First-principles data

Task: estimate the r²SCAN result for orthorhombic TbFe6Al6 (No. 71).
Answer: shear modulus 88 GPa and Young's modulus 212 GPa

Q: What does r²SCAN+U give for monoclinic Rb17Fe5O16 (No. 8)?
A: The shear modulus is 19 GPa and the Young's modulus is 50 GPa.